Calculated properties

formula & system & functional & remark & core-level Zr 3d5/2 binding-energy shift (relative to Zr bonded to 4 Br in gaseous ZrBr4) [eV] \\
\hline
OH-terminated m-ZrO$_{2}$(-111) (4.5 bridging OH nm⁻²) & Zr atom (in Br3Zr; bonded to 3 Br, and to 3 O of the surface) of the adsorbed product of the step O-H* + ZrBr4 → O-ZrBr3* + HBr, areal coverage of 0.75 per square nanometer & PBEsol ΔSCF on r²SCAN+rVV10 geometries & not checked against measurements; the product may have lower forms; less sure for a transition metal in a compound & -2.34 \\